{"compound": "Ga₂O₃ with an amorphous structure", "system": "Ga atom (bonded to 4 O; 1.94 Å from the defect) at an O vacancy (charge 0; the missing O was bonded to 3 Ga; nearest metals Ga at 1.6 Å, Ga at 1.6 Å, Ga at 1.9 Å, Ga at 3.4 Å and Ga at 3.5 Å)", "method": "r2SCAN", "remark": "not checked against measurements; a learned potential made the glass; with the core hole its sign may differ", "initial-state Ga 1s binding energy relative to the average for gallium in the defect-free film [eV]": 0.81, "ΔEB(Ga 1s, initial state) with respect to the same site in the defect-free cell [eV]": 0.59}